DFT results

- reaction HCHO* → HCO* + H* on Ru(0001) precovered with 2.9 TMM per nm², 1.02 nm² cell, tmm: trimethylenemethane: rev-vdW-DF2 (remark: this method missed its lab check on clean surfaces' barriers; an adsorbed state may be short-lived) reverse activation barrier from the separately adsorbed products 0.45 eV
- Al(CH3)3* → Al(CH3)2* + CH3* on I-precovered, Al-terminated Al3Ta(110) (5.7 I/nm²), in-plane cell area 1.4 nm²: RPBE//rev-vdW-DF2 (remark: an adsorbed state may be short-lived; the layer rearranges into a higher form than its reference, and a lower one may exist; only an estimate, as no saddle converged) reverse activation barrier from the separately adsorbed products 0.57 eV
- SiH2I2* → SiHI2* + H* on the Si-terminated tetragonal MoSi2(112) surface with 4.0 N(CH3)2/nm² preadsorbed, in-plane cell area 1.24 nm²: rev-vdW-DF2 (remark: this method missed its lab check on clean surfaces' barriers; the surface itself rearranges) reverse activation barrier from the separately adsorbed products 1.00 eV
- the reaction Si3H8* → SiH3SiH2SiH2* + H* on Si-terminated C54-TiSi2(111) precovered with 5.9 I per nm², 1.36 nm² cell: r2SCAN+rVV10//rev-vdW-DF2 (remark: the same calculation in rev-vdW-DF2 missed its lab check on clean surfaces' barriers; the surface itself rearranges; an adsorbed state may be short-lived; the layer has a lower arrangement that the search missed; the layer rearranges into a higher form than its reference, and a lower one may exist) reverse activation barrier from the separately adsorbed products 1.01 eV
- reaction SiH3Cl* → SiH2Cl* + H* on Si-terminated MnP-type RhSi(011) (axes b < a < c) precovered with 4.4 PF3 per nm², in-plane cell area 1.58 nm²: r2SCAN+rVV10//rev-vdW-DF2 (remark: the same calculation in rev-vdW-DF2 missed its lab check on clean surfaces' barriers; the top lies below the separated reactants or products) reverse activation barrier from the separately adsorbed products 0.75 eV
- the reaction HCl* → Cl* + H* on Si-terminated NbSi2(10-12) precovered with 9.1 Cl per nm², 1.53 nm² cell: RPBE//rev-vdW-DF2 (remark: the surface itself rearranges; the layer rearranges into a higher form than its reference, and a lower one may exist; the layer rearranges into a lower form than its reference; the layer has a lower arrangement that the search missed; counts from the reactant's rearranged layer; the search may have missed a lower arrangement of the layer; may include a further rebuilding of the surface) reverse activation barrier from the separately adsorbed products 2.36 eV
- dissociation of adsorbed HCOOH into adsorbed HCOO and H on N(CH3)2-precovered Mo(110) (4.5 N(CH3)2 per nm²), in-plane cell area 1.12 nm²: rev-vdW-DF2 (remark: this method missed its lab check on clean surfaces' barriers; the layer rearranges into a higher form than its reference, and a lower one may exist; an adsorbed state may be short-lived; the barrier may be too high, as the path starts above the reactants' lowest state) reverse activation barrier from the separately adsorbed products 1.60 eV
- CO* → C* + O* at the Co/Si-terminated CoSi(100) surface covered beforehand by 3.4 CO per square nanometre, in-plane cell area 1.17 nm²: rev-vdW-DF2 (remark: this method missed its lab check on clean surfaces' barriers; the surface itself rearranges) reverse activation barrier from the separately adsorbed products 1.27 eV
- SiH3Cl* → SiH3* + Cl* on Ni/Si-terminated NiSi(111) with 1.9 (Cp) per nm² already adsorbed, in-plane cell area 1.54 nm²: optB88-vdW//rev-vdW-DF2 (remark: the same calculation in rev-vdW-DF2 missed its lab check on clean surfaces' barriers) reverse activation barrier from the separately adsorbed products 1.67 eV, energy of the transition state relative to the gas-phase reactant -0.28 eV
- Si2H6* → SiH3SiH2* + H* step on CoSi2(111) with Si termination and 2.7 Cp per nm² preadsorbed, in-plane cell area 1.49 nm²: optB88-vdW//rev-vdW-DF2 (remark: the same calculation in rev-vdW-DF2 missed its lab check on clean surfaces' barriers; the layer rearranges into a higher form than its reference, and a lower one may exist; the barrier may be far too high, as the path may not begin at the reactant's lowest pose; the search may have missed a lower arrangement of the layer; DFT didn't follow the whole path) reverse activation barrier from the separately adsorbed products 1.14 eV
- splitting of surface-bound SiH4 into adsorbed SiH3 and one hydrogen adatom on the silicon-terminated (112) face of tetragonal WSi2 precovered with 18.5 tungsten atoms per square nanometer, in-plane cell area 1.24 nm²: r2SCAN+rVV10//rev-vdW-DF2 (remark: the same calculation in rev-vdW-DF2 missed its lab check on clean surfaces' barriers; an adsorbed state may be short-lived; the surface itself rearranges; the layer rearranges into a higher form than its reference, and a lower one may exist; the layer is metastable; only an estimate, as no saddle converged) reverse activation barrier from the separately adsorbed products 1.64 eV
- reaction SiF4* → SiF3* + F* on Ru/Si-terminated CsCl-type RuSi(110) precovered with 14.4 Si per nm², in-plane cell area 0.97 nm²: rev-vdW-DF2 (remark: this method missed its lab check on clean surfaces' barriers; the surface itself rearranges) reverse activation barrier from the separately adsorbed products 1.18 eV
- N2O* dissociation into NO* + N* on the Ir(111) surface at an acac coverage of 3.1 nm⁻², 1.61 nm² cell, acac: acetylacetonate: optB88-vdW//rev-vdW-DF2 (remark: the same calculation in rev-vdW-DF2 missed its lab check on clean surfaces' barriers; the layer rearranges into a lower form than its reference; the layer has a lower arrangement that the search missed; the barrier may be far too high, as the path may not begin at the reactant's lowest pose; the search may have missed a lower arrangement of the layer) reverse activation barrier from the separately adsorbed products 1.52 eV
- the reaction HI* → H* + I* on Rh(111) precovered with 3.0 CH2CHCH2 per nm², 1.01 nm² cell: optB88-vdW//rev-vdW-DF2 (remark: the same calculation in rev-vdW-DF2 missed its lab check on clean surfaces' barriers; the saddle is mainly another motion than the bond's breaking) reverse activation barrier from the separately adsorbed products 2.03 eV
- CH2N(ads) → HCN(ads) + H(ads) on θ-CuAl2(001) (Al termination, N precoverage 8.2 nm⁻²), in-plane cell area 1.46 nm²: r2SCAN+rVV10//rev-vdW-DF2 (remark: the same calculation in rev-vdW-DF2 missed its lab check on clean surfaces' barriers; the surface itself rearranges; the layer rearranges into a higher form than its reference, and a lower one may exist; the layer rearranges into a lower form than its reference; the layer has a lower arrangement that the search missed; the search may have missed a lower arrangement of the layer; may include a further rebuilding of the surface) reverse activation barrier from the separately adsorbed products 0.38 eV